Computed values

Formula, Space group, Case, Functional, Remark, Result
model 2 of the SiO2/Si(001) interface, -, Si atom (bonded to 2 O at 1.61 to 1.62 Å and 2 Si at 2.42 to 2.45 Å; 0.6 Å from the defect's centre; 1.3 Å into the Si from the interface) at a regular Si-Si bond with added Cl (charge -1; 1.1 Å into the Si from the interface) in a stack, PBEsol ΔSCF on HSE06 geometries, atoms' shifts narrowly missed their lab check; one small model of the interface; the passivant doesn't stay bonded at the defect; the frozen core made Si's shifts 12% too large in test molecules, XPS binding-energy shift of Si 2p from the same atom's defect-free value -0.36 eV; Si 2p initial-state shift referenced to the same atom without the defect -0.38 eV; final-state term of ΔEB(Si 2p) relative to the same atom in the defect-free model 0.02 eV
Si, -, "nearest-neighbor Li_i–Ge_Si pair, charge +1, atom: Si with 3 Si at 2.35 to 2.39 Å, 1 Ge at 2.44 Å and 1 Li at 2.76 Å, 2.4 Å from the defect", HSE06 ΔSCF on r2SCAN geometries, such values missed their lab check; one k-point can split like atoms by about 0.3 eV; the frozen core may make Si's shifts 10 to 20% too large, Si 2p core-level shift relative to the perfect crystal 0.45 eV
beta-Si3N4, -, "nearest-neighbor Si_N–O_N pair, charge -2, on the N site with 3 Si at 1.73 to 1.74 Å, atom: Si with 4 Si at 2.17 to 2.67 Å and 1 N at 2.75 Å, part of the defect", r2SCAN ΔSCF, such values missed their lab check; the frozen core may make Si's shifts 10 to 20% too large, Si 2p core-level shift relative to the perfect crystal -5.46 eV; initial-state contribution to the Si 2p core-level shift relative to the perfect crystal -4.63 eV; core-hole screening component of the silicon 2p XPS chemical shift vs. the defect-free crystal -0.83 eV
HfO2/SiO2 on Si(001) (model 2), -, mean line of the regular Si atoms inside the amorphous SiO2 on the channel's upper face in a stack, r2SCAN ΔSCF on HSE06 geometries, one small model of the interface; the frozen core made Si's shifts 12% too large in test molecules; includes this model's interface dipole, core-level shift (CLS) of Si 2p from its mean binding energy at interior sites of the silicon layer 4.13 eV
nitrided 4H-SiC/SiO2 stack with (0001) and (000-1) interfaces, -, "Si atom (bonded to 1 O at 1.62 Å, 2 N at 1.75 to 1.76 Å and 1 Si at 2.32 Å; 1.4 Å from the defect's centre; 2.0 Å into the amorphous SiO2 from the interface at the Si face (0001) of 4H-SiC) at an O vacancy (charge 0; 3.0 Å into the amorphous SiO2 from the interface at the Si face (0001) of 4H-SiC) in a stack", r2SCAN ΔSCF on HSE06 geometries, atoms' shifts narrowly missed their lab check; one small model of the interface; the frozen core made Si's shifts 12% too large in test molecules, XPS binding-energy shift of Si 2p from the same atom's defect-free value -0.91 eV
orthorhombic Si2N2O, Cmc21, "nearest-neighbor V_N–F_O pair, charge -2, atom: Si with 1 F at 1.71 Å, 2 N at 1.89 to 1.91 Å and 2 Si at 2.48 to 2.51 Å, 1.1 Å from the defect", PBEsol ΔSCF on r2SCAN geometries, such values missed their lab check; the frozen core may make Si's shifts 10 to 20% too large, Si 2p core-level shift relative to the perfect crystal -2.67 eV
SiO2/Si0.75Ge0.25(001) system with the in-plane lattice parameter fixed to that of Si, -, "Si atom (bonded to 1 O at 1.66 Å, 1 Ge at 2.32 Å and 2 Si at 2.33 to 2.60 Å; 1.4 Å from the defect's centre; 0.9 Å into the Si0.75Ge0.25 from the interface) at an O vacancy (charge 0; 0.3 Å into the Si0.75Ge0.25 from the interface) in a stack", HSE06 ΔSCF, atoms' shifts narrowly missed their lab check; one small model of the interface; the alloy is an ordered stand-in; the frozen core made Si's shifts 12% too large in test molecules, Si 2p core-level shift (CLS) from the mean binding energy inside the Si0.75Ge0.25 in the absence of the defect 0.91 eV
Si4O5N2-covered Si(001), -, Si atom (bonded to 2 O at 1.65 to 1.68 Å and 2 Si at 2.42 to 2.61 Å; 2.5 Å from the defect's centre; 0.1 Å into the Si from the interface) at a Si vacancy (charge -1; spin moment 1 μB; 1.8 Å into the Si from the interface) in a stack, PBEsol ΔSCF on HSE06 geometries, atoms' shifts narrowly missed their lab check; one small model of the interface; the mean of any spin-split line; the frozen core made Si's shifts 12% too large in test molecules, Si 2p binding energy shift with respect to the average in the interior of defect-free silicon 1.93 eV
HfO2/SiO2 gate stack on Si0.75Ge0.25(001) biaxially strained to Si, -, Si atom (bonded to 1 O at 1.69 Å and 2 Ge at 2.46 to 2.47 Å; 0.0 Å from the defect's centre; at the Si0.75Ge0.25/SiO2 interface at the channel's lower face) at a Si dangling bond (backed by two Ge and one O) (charge -1; at the Si0.75Ge0.25/SiO2 interface at the channel's lower face) in a stack, PBEsol ΔSCF on HSE06 geometries, atoms' shifts narrowly missed their lab check; one small model of the interface; the alloy is an ordered stand-in; the frozen core made Si's shifts 12% too large in test molecules, XPS binding-energy shift of Si 2p from the same atom's defect-free value -1.25 eV; Si 2p initial-state shift referenced to the same atom without the defect -1.01 eV; final-state term of ΔEB(Si 2p) relative to the same atom in the defect-free model -0.24 eV
quartz (SiO2), P3221, "Au_Si defect, charge -3, atom: Si with 4 O at 1.60 to 1.66 Å and 1 Au at 2.55 Å, 2.6 Å from the defect", HSE06 ΔSCF on r2SCAN geometries, such values missed their lab check; the frozen core may make Si's shifts 10 to 20% too large, Si 2p core-level shift relative to the perfect crystal -3.42 eV
amorphous HfO2/amorphous SiO2 heterostructure, -, Si atom (bonded to 4 O at 1.60 to 1.65 Å; 3.4 Å from the defect's centre; 2.3 Å into the amorphous SiO2 from the interface) at interstitial H (charge +1; 2.1 Å into the amorphous SiO2 from the interface) in a stack, r2SCAN ΔSCF on HSE06 geometries, atoms' shifts narrowly missed their lab check; one small model of the interface; the frozen core made Si's shifts 12% too large in test molecules; not converged with the cell's size, ΔBE(Si 2p) vs. the interior mean of defect-free amorphous SiO2 0.22 eV